Calculated properties

Compound; Symmetry; Method; Result
hexagonal calcium gold zinc phosphide (Ca₂AuZn₂P₃); P6₃/mmc; r2SCAN meta-GGA; "Ca 3d PDOS at E_F (states/eV/Ca atom) 0.084; Au 5d PDOS at E_F (states/eV/Au atom) 0.025; Zn 3d PDOS at E_F (states/eV/Zn atom) 0.002; P 3p PDOS at E_F (states/eV/P atom) 0.037"
tetragonal Ti₂V₂Ir intermetallic; I4/mmm; r2SCAN meta-GGA; "Ti 3d PDOS at E_F (states/eV/Ti atom) 0.63; V 3d PDOS at E_F (states/eV/V atom) 1.02; Ir 5d PDOS at E_F (states/eV/Ir atom) 0.23"
HfZrCu; Cmcm; r2SCAN meta-GGA; "Hf 5d PDOS at E_F (states/eV/Hf atom) 0.45; Zr 4d PDOS at E_F (states/eV/Zr atom) 0.48; Cu 3d PDOS at E_F (states/eV/Cu atom) 0.072"
Zr2AuAl2; P4/mbm; r2SCAN meta-GGA; "Zr 4d PDOS at E_F (states/eV/Zr atom) 0.47; Au 5d PDOS at E_F (states/eV/Au atom) 0.060; Al 3p PDOS at E_F (states/eV/Al atom) 0.12"
monoclinic CuP₂S₆; C2/c; r2SCAN meta-GGA; "Cu 3d PDOS at E_F (states/eV/Cu atom) 0.89; P 3p PDOS at E_F (states/eV/P atom) 0.025; S 3p PDOS at E_F (states/eV/S atom) 0.51"
orthorhombic LaBi₃ intermetallic; Cmcm; r2SCAN+rVV10; "La 5d PDOS at E_F (states/eV/La atom) 0.57; La 4f PDOS at E_F (states/eV/La atom) 0.095; Bi 6s PDOS at E_F (states/eV/Bi atom) 0.044; Bi 6p PDOS at E_F (states/eV/Bi atom) 0.43"
orthorhombic Ag₇Au₂In₂Sn intermetallic; Imm2; r2SCAN meta-GGA; "Ag 4d PDOS at E_F (states/eV/Ag atom) 0.044; Au 5d PDOS at E_F (states/eV/Au atom) 0.065; In 5s PDOS at E_F (states/eV/In atom) 0.11; In 5p PDOS at E_F (states/eV/In atom) 0.45; Sn 5s PDOS at E_F (states/eV/Sn atom) 0.060; Sn 5p PDOS at E_F (states/eV/Sn atom) 0.46"
Sc3RhIn2GaGe2; Amm2; r2SCAN meta-GGA; "Ge 4s PDOS at E_F (states/eV/Ge atom) 0.016; Ge 4p PDOS at E_F (states/eV/Ge atom) 0.066"
Zr3As2; Pnma; r2SCAN meta-GGA; "Zr 4d PDOS at E_F (states/eV/Zr atom) 0.76; As 4s PDOS at E_F (states/eV/As atom) 0.009; As 4p PDOS at E_F (states/eV/As atom) 0.081"
tetragonal barium palladium silicide (BaPd₄Si₂); P4₂/mnm; r2SCAN meta-GGA; "Ba 5d PDOS at E_F (states/eV/Ba atom) 0.64; Pd 4d PDOS at E_F (states/eV/Pd atom) 0.41; Si 3p PDOS at E_F (states/eV/Si atom) 0.80"
orthorhombic TiCo₆Al₅ intermetallic; Cmmm; r2SCAN meta-GGA; "Ti 3d PDOS at E_F (states/eV/Ti atom) 0.29; Co 3d PDOS at E_F (states/eV/Co atom) 0.28; Al 3p PDOS at E_F (states/eV/Al atom) 0.12"
monoclinic silver copper tin selenide (Ag₄CuSn₃Se₈); C2/m; r2SCAN meta-GGA; "Ag 4d PDOS at E_F (states/eV/Ag atom) 0.072; Cu 3d PDOS at E_F (states/eV/Cu atom) 0.39; Sn 5s PDOS at E_F (states/eV/Sn atom) 0.22; Sn 5p PDOS at E_F (states/eV/Sn atom) 0.061; Se 4p PDOS at E_F (states/eV/Se atom) 0.32"